Compound; Case; Method; Remark; H binding energy relative to interstitial H 5.8 Å into a-InGaZnO₄, positive if bound, E_F at the VBM of a-InGaZnO₄ [eV]; E_B, positive when bound, relative to interstitial H 5.8 Å deep in amorphous InGaZnO₄, E_F at the centre of the amorphous InGaZnO₄ gap [eV]; Binding energy versus interstitial H 5.8 Å into amorphous InGaZnO₄, positive if bound, n-type limit with E_F at the a-InGaZnO₄ CBM [eV]
carbon on the oxygen site with added hydrogen near the interface of a-HfO₂ on a-InGaZnO₄; distance from interface 2 into the amorphous InGaZnO₄: 1.0 Å; hybrid DFT (HSE06); "one site in one model; includes a wider rearrangement of the stack; the passivant doesn't stay bonded at the defect; an unsure charge correction; not checked against measurements"; -0.76; -0.76; -0.15